Computed values

TiH [Fm-3m], neutral H interstitial, 54-atom cell / r2SCAN / DOS within ~0.4 eV of E_F 0.707 states/eV per atom